Calculations on TiAlN2 (space group P4/mmm) with r2SCAN yield an E$_f$ of -1.53 eV/atom.
Calculations on ordered Si$_{0.5}$Sn$_{0.5}$ (space group #221) with r2SCAN yield a density of electronic states g(E) within roughly 0.2 eV on either side of the Fermi level of 0.524 states/eV per atom and a mean Fermi velocity ⟨v$_F$⟩ of 14.44 10⁵ m/s.